Calculated properties

rhombohedral CsRhS2 (space group R-3m) by DFT (r2SCAN) -> elastic stiffness c33 102.2 GPa, elastic stiffness c44 35.83 GPa, Poisson's ratio (Hill) 0.264, aggregate compressional wave velocity V_P 4.686 km s⁻¹, polycrystalline shear wave velocity 2.653 km s⁻¹, Θ_D (elastic) 311.1 K
rhombohedral AlCl3 (space group R-3), with the lattice vectors of CoCl3 by rev-vdW-DF2 -> elastic stiffness c33 60.05 GPa, elastic stiffness c44 10.52 GPa, Poisson's ratio (Hill) 0.285
rhombohedral SiAs (space group R3m), with the lattice vectors of SiP by r2SCAN+D3(BJ) -> elastic stiffness c33 69.68 GPa, elastic stiffness c44 16.85 GPa, Poisson's ratio (Hill) 0.261
tetragonal Y2BiO2 (space group I4/mmm) by DFT-PBEsol -> elastic stiffness c33 114.9 GPa, elastic stiffness c44 24.78 GPa, Poisson's ratio (Hill) 0.285, aggregate compressional wave velocity V_P 4.220 km s⁻¹, polycrystalline shear wave velocity 2.314 km s⁻¹, Θ_D (elastic) 284.7 K [measured: Debye temperature = 256 K (polycrystal, calorimetric, nominal x = 1.6 sample, low-temperature fit, specific heat)]
Sc4AgNi2Li (space group R-3m) by DFT (r2SCAN) -> elastic stiffness c33 123.8 GPa, elastic stiffness c44 33.02 GPa, Poisson's ratio (Hill) 0.337, aggregate compressional wave velocity V_P 5.105 km s⁻¹, polycrystalline shear wave velocity 2.531 km s⁻¹, Θ_D (elastic) 325.9 K
MgHgPb2P4 (space group I-4), on the lattice of MgHgSn2P4 by DFT (r2SCAN) -> elastic stiffness c33 90.20 GPa, elastic stiffness c44 36.15 GPa, Poisson's ratio (Hill) 0.344, aggregate compressional wave velocity V_P 4.106 km s⁻¹, polycrystalline shear wave velocity 2.001 km s⁻¹, Θ_D (elastic) 228.4 K
trigonal MgYRh2Ge2 (space group P-3m1) by hybrid DFT (HSE06) -> elastic stiffness c33 163.2 GPa, elastic stiffness c44 59.71 GPa, Poisson's ratio (Hill) 0.281, aggregate compressional wave velocity V_P 5.117 km s⁻¹, polycrystalline shear wave velocity 2.825 km s⁻¹, Θ_D (elastic) 362.1 K
tetragonal Na2H4ScO4Cl (space group P4/nmm) by DFT-PBEsol -> elastic stiffness c33 37.93 GPa, elastic stiffness c44 20.31 GPa, Poisson's ratio (Hill) 0.318, aggregate compressional wave velocity V_P 4.761 km s⁻¹, polycrystalline shear wave velocity 2.459 km s⁻¹, Θ_D (elastic) 349.7 K
trigonal NbMoMgC (space group P-3m1) by DFT-PBEsol -> elastic stiffness c33 215.5 GPa, elastic stiffness c44 81.11 GPa, Poisson's ratio (Hill) 0.228, aggregate compressional wave velocity V_P 6.375 km s⁻¹, polycrystalline shear wave velocity 3.784 km s⁻¹, Θ_D (elastic) 506.5 K
hexagonal FeAl6Ge2 (space group P-62m) by DFT-PBEsol -> elastic stiffness c33 152.0 GPa, elastic stiffness c44 47.17 GPa, Poisson's ratio (Hill) 0.264, aggregate compressional wave velocity V_P 6.197 km s⁻¹, polycrystalline shear wave velocity 3.509 km s⁻¹, Θ_D (elastic) 463.7 K
YTlSe2 (space group R-3m), on the lattice of ScTlSe2 by DFT-PBEsol -> elastic stiffness c33 119.3 GPa, elastic stiffness c44 48.24 GPa, Poisson's ratio (Hill) 0.285, aggregate compressional wave velocity V_P 3.883 km s⁻¹, polycrystalline shear wave velocity 2.129 km s⁻¹, Θ_D (elastic) 241.7 K
rhombohedral Ti2Co3Ga (space group R-3m) by DFT-PBEsol -> elastic stiffness c33 356.5 GPa, elastic stiffness c44 82.51 GPa, Poisson's ratio (Hill) 0.285, aggregate compressional wave velocity V_P 6.661 km s⁻¹, polycrystalline shear wave velocity 3.650 km s⁻¹, Θ_D (elastic) 523.8 K